Simulation summary

copper cobalt ruthenium oxide (CuCo₃Ru₄O₁₂) (Im-3, No. 204)
functional: PBE+U
largest atomic moment: 2.17 μB
magnetisation: 0.00 T
size of the spin polarisation at Fermi level: 47 %

ThUN2 (R-3m)
functional: DFT (PBE)
largest atomic moment: 1.11 μB
magnetisation: 0.00 T
size of the spin polarisation at Fermi level: 0.0 %
lead of parallel spins over the best other order: -3 meV per magnetic atom